Computed values

Task: estimate the r2SCAN+rVV10 result for YMoO4 [I41/amd].
Answer: energy of formation -2.83 eV per atom

Task: estimate the r²SCAN result for In3GaAl4As8 [Pm].
Answer: energy of formation -0.50 eV per atom

Q: What does LDA give for TaIrCu4 [F-43m] (remark: doubtful: it includes the strain energy of another functional's geometry)?
A: The energy of formation is -0.15 eV per atom.

Q: What does r²SCAN give for La4Y3ScO12 [P-1] (remark: doubtful: it includes the strain energy of another functional's geometry)?
A: The energy of formation is -3.83 eV per atom.

Task: estimate the r²SCAN result for ZnHgSSe [Cc] (remark: doubtful: it includes the strain energy of another functional's geometry).
Answer: energy of formation -0.59 eV per atom

Task: estimate the r²SCAN result for TaNi2AlGe2 [I4mm].
Answer: energy of formation -0.15 eV per atom

Q: What does LDA give for RuFeCoGa [F-43m] (remark: doubtful: it includes the strain energy of another functional's geometry)?
A: The energy of formation is -0.10 eV per atom.

Q: What does GGA-PBEsol give for BaMgBiF [P4/nmm]?
A: The energy of formation is -1.90 eV per atom.

Task: estimate the SG4 result for Sc8PdCu2 [C2/m] (remark: doubtful: it includes the strain energy of another functional's geometry).
Answer: energy of formation -0.24 eV per atom

Task: estimate the GAM result for RbKGe2H6 [Pm].
Answer: energy of formation -0.10 eV per atom

Q: What does optB88-vdW give for SrPd2P4 [I4/mmm]?
A: The energy of formation is -0.61 eV per atom.

Task: estimate the MACE-MPA-0 (machine-learned potential) result for Ba4Mg3Ag [P4/mmm].
Answer: energy of formation -0.09 eV per atom

Task: estimate the GGA-PBEsol result for Na2AgAuPb2Se4 [P-1].
Answer: energy of formation -0.50 eV per atom

Task: estimate the rev-vdW-DF2 result for ordered In0.5Ga1.5Te5 [Cm].
Answer: energy of formation -0.20 eV per atom

Q: What does vdW-DF2 give for Cs8AgAuBr6 [Immm]?
A: The energy of formation is -1.82 eV per atom.

Q: What does GGA-PBEsol give for MgHgZn2SeS3 [Cm]?
A: The energy of formation is -0.77 eV per atom.

Q: What does GGA-PBEsol give for ordered Ba0.2Sr0.8O [C2/m]?
A: The energy of formation is -2.75 eV per atom.

Q: What does r²SCAN give for Ta2CuCo3Al3 [Amm2]?
A: The energy of formation is -0.24 eV per atom.

Q: What does PET-OMat-S+D3(BJ) (machine-learned potential) give for Ba2Ag2S2Se [C2/m]?
A: The energy of formation is -1.23 eV per atom.

Task: estimate the vdW-DF-cx result for Zr3Zn3N [Fd-3m] (remark: doubtful: it includes the strain energy of another functional's geometry).
Answer: energy of formation -0.96 eV per atom

Task: estimate the r2SCAN+SOC result for HfZr2N [Cmc2_1] (remark: doubtful: it includes the strain energy of another functional's geometry).
Answer: energy of formation -1.04 eV per atom

Task: estimate the SOGGA result for AgSn4 [Ccce] (remark: doubtful: it relaxed to a cell whose proportions differ from the given one's by over 8%).
Answer: energy of formation -0.07 eV per atom

Q: What does WC give for La3Pd6Zn2Al [P-3m1] (remark: doubtful: it includes the strain energy of another functional's geometry)?
A: The energy of formation is -0.65 eV per atom.

Q: What does GGA-PBEsol give for CaLa2Cu2O6 [I4/mmm]?
A: The energy of formation is -2.36 eV per atom.